| formula | space group | system | method | remark | substitution energy E$_{sub}$ [eV] |
|---|---|---|---|---|---|
| Nb$_3$Au | #223 | $\mathrm{Lu_{Nb}}$, 1 in 24 | SOGGA11 | doubtful: it includes the strain energy of another functional's geometry | 0.2 |
| anti-bixbyite Zn$_3$N$_2$ | - | $\mathrm{Cu_{Zn}}$, 1 in 24 | hybrid DFT (HSE06) | doubtful: it includes the strain energy of another functional's geometry | 2.2 |